Simulation summary

## clean C54-TiSi2(001) slab, surface Ti atom (bonded to H and 7 Si, and to Si of the adsorbate; level with the adsorbate-free surface's top heavy atom) beside reacted Si2H6 (split into 2 × SiH3 (on Si and Ti)), at a coverage of 0.64/nm²
r²SCAN+rVV10 results
remark: the thin slab distorts; the surface is metastable, as it has a lower form; other products may be lower
bond length Ti-H: 1.86 Å
shortest bond length Ti-Si: 2.54 Å
longest bond length Ti-Si: 3.04 Å
bond length Ti-Si (to the adsorbate): 2.99 Å

## MoF6 over a complete fcc-hollow H adlayer on Ru(0001), associative (non-dissociative) adsorption at 0.99 nm⁻²
r²SCAN+rVV10 results
remark: not checked against measurements
adsorption energy (negative if bound): -0.58 eV

## wurtzite GaN alloyed with Sc at 50% of the cation sites, single-domain (0001) epitaxial film, 0% biaxial strain, alloy modeled by one Ga24Sc24N48 SQS
r²SCAN+rVV10 results
remark: not checked against measurements
piezoelectric constant e33: 2.75 C/m²
piezoelectric constant e31: -0.62 C/m²
piezoelectric constant e15: -0.19 C/m²
piezoelectric constant e31,f of a clamped film: -3.03 C/m²

## bare Mo(110), surface Mo atom (bonded to 10 Mo, and to C and O of the adsorbate; 0.1 Å above the adsorbate-free surface's top heavy atom) beside intact adsorbed acetone, coverage 0.89 per nm²
r²SCAN+rVV10 results
shortest bond length Mo-Mo: 2.71 Å
longest bond length Mo-Mo: 3.16 Å
bond length Mo-C (to the adsorbate): 2.17 Å
bond length Mo-O (to the adsorbate): 2.24 Å

## Cd diffusion along the Σ5(210)[001] STGB in fcc Cu
RPBE results
remark: the same calculation in r2SCAN missed its lab check; may depend on the cell's width
activation energy in the easiest direction minus the bulk's: -0.31 eV
activation energy in the easiest direction minus the bulk's, plus the segregation energy: -1.06 eV

## gaseous RuF5, name: ruthenium pentafluoride
ωB97M-V//ωB97X-D3(BJ) results
remark: a ground state's spin is unsure
Ru 4d share of the extra electron's orbital in the relaxed anion: 50 %
F 2p share of the extra electron's orbital in the relaxed anion: 43 %
root-mean-square radius of the extra electron's orbital in the relaxed anion: 1.5 Å

## rock salt-type Al0.75Sc0.25N:Gd (8.33% of cations), fully relaxed, single Al32Sc12Gd4N48 SQS
r²SCAN+rVV10 results
remark: not checked against measurements
lattice constant a: 4.274 Å

## an adlayer of AlCl on Ir(111), 1.03 nm² cell
rev-vdW-DF2 results
remark: at best metastable in rev-vdW-DF2
work function (12.6 per nm²): 4.79 eV
mean Bader charge per adsorbate (12.6 per nm²): 1.27 e

## third transition state in the aqueous cleavage of the Sn-O bond of Sn(OH)3-OSn(OH)3 (a cluster model of SnO2) by HO2⁻ (keeping its O-O bond), 3 further explicit waters, etchant at 1 mol/L, a path on which the metal first binds the new group; at this point: Sn-O breaks
ωB97M-V/SMD//B3LYP-D4 results
Sn-O Wiberg bond order (bond to the leaving group): 0.04
intrinsic atomic orbital charge on the central Sn: 1.93 e
intrinsic atomic orbital charge on the leaving O: -0.92 e

## wurtzite Al0.75Sc0.25N with Mg on 6.25% of the cation sites and compensating vacancies on 2.08% of the N sites, 0 GPa, Al33Sc12Mg3N47 quasirandom supercell, single configuration, one polar domain
r²SCAN+rVV10 results
remark: not checked against measurements
piezoelectric constant e33: 2.42 C/m²
piezoelectric constant e31: -0.70 C/m²
piezoelectric constant e15: -0.26 C/m²
piezoelectric constant e31,f of a clamped film: -2.04 C/m²

## gas-phase dissociative electron attachment e⁻ + InMeF → InF + CH3⁻
r²SCAN-D4//ωB97X-D3(BJ) results
remark: not checked against measurements
thermochemical threshold energy at 0 K: 0.63 eV

## gaseous Rh(OH)2, name: dihydroxorhodium
B2GP-PLYP-D3(BJ)//ωB97X-D3(BJ) results
remark: not checked against measurements
vertical ionization energy: 9.34 eV
vertical electron affinity: 1.89 eV
adiabatic electron affinity: 2.06 eV
anion vertical detachment energy: 2.25 eV

## (101)-oriented α-cristobalite SiO2 with a single-silanol surface concentration of 4.9 × 10¹⁴ cm⁻², C atom (in C8H23HfN4; bonded to 3 H and N; C-N 1.47 Å; one of 2 alike) of the adsorbed product of the step O-Hf(NEtMe)3* + Me2NNH2 → O-Hf(NEtMe)2(NHNMe2)* + HNEtMe (earlier: Hf(NEtMe)4 binds at O-H and loses NEtMe as HNEtMe), at a coverage of 0.61/nm²
PBEsol ΔSCF on r²SCAN+rVV10 geometries results
remark: not checked against measurements; the product may have lower forms
core-level C 1s binding-energy shift (relative to C bonded to 3 H and N in gaseous Me2NNH2): -0.10 eV

## aqueous cleavage of the Si-N bond of Si(NHSiH3)2(OH)-NHSiH3 (a cluster model of silicon nitride) by NH2OH (by its O), 3 added explicit waters, c(etchant) = 1 mol/L, along the associative path
ωB97M-V/C-PCM//B3LYP-D4 results
remark: this method missed its lab check; ωB97M-V's Si-N barriers are far below those from measured etch rates
Gibbs energy barrier at 25 °C (largest rise from the reactants or any minimum reached first): 73.7 kJ/mol
log10 of the Eyring rate per bond in s⁻¹ (25 °C, 1 mol/L of etchant): -0.1

## ZrO2:Sm (6.25 cat%) in the monoclinic P21/c phase with compensating V_O on 1.56% of sites, fully relaxed, single Zr30Sm2O63 SQS
HSE06 hybrid DFT results
remark: not checked against measurements; 4f levels left out
calculated band gap (counting any defect levels): 5.3 eV

## InGaZnO4 (P2/m), point defect V_{In}, Ga and Zn ordered in rows, charge -1, spin 1, on the In site with 6 O at a mean 2.19 Å, about C2h symmetry
HSE06 hybrid DFT results
remark: this charge is never the stable one
net spin on all the Ga atoms: 0.00 electrons
net spin on all the In atoms: -0.02 electrons
net spin on all the O atoms: 2.01 electrons
net spin on all the Zn atoms: 0.01 electrons